compound; space group; functional; remark; result
Fe2NbSn; Fm-3m; PBEsol; -; "largest site-resolved magnetic moment 1.21 μB; saturation magnetisation μ_0M_s 0.00 T; absolute DOS spin polarization at EF 0.00 %; E(lowest non-FM order) − E(FM) -48 meV per magnetic atom"
FeF5; I4_1md, No. 109; r²SCAN+U; -; "largest site-resolved magnetic moment 4.10 μB; saturation magnetisation μ_0M_s 0.00 T; E(lowest non-FM order) − E(FM) -84.2 meV per magnetic atom"
CrIr2MoO10; Pc, No. 7; r2SCAN; the magnetic order is undecided; "largest site-resolved magnetic moment 0.34 μB; saturation magnetisation μ_0M_s 0.00 T; absolute DOS spin polarization at EF 0.00 %"
Cu3Co9O16; Cm; r²SCAN+U; -; "largest site-resolved magnetic moment 2.45 μB; saturation magnetisation μ_0M_s 0.00 T; E(lowest non-FM order) − E(FM) -12 meV per magnetic atom"
CsFeMoO5; P2_1, No. 4; HSE06; -; "largest site-resolved magnetic moment 3.69 μB; saturation magnetisation μ_0M_s 0.00 T; E(lowest non-FM order) − E(FM) -236 meV per magnetic atom"
GeMoO4; P2/c; r2SCAN; -; "largest site-resolved magnetic moment 0.38 μB; saturation magnetisation μ_0M_s 0.00 T; E(lowest non-FM order) − E(FM) -2 meV per magnetic atom"
RuSiO6; P-1, No. 2; r²SCAN+rVV10; the magnetic order is undecided; "largest site-resolved magnetic moment 1.01 μB; saturation magnetisation μ_0M_s 0.20 T; E(lowest non-FM order) − E(FM) 0.0 meV per magnetic atom"
Ti2FeCoSi; Cm; r2SCAN; -; largest site-resolved magnetic moment 2.15 μB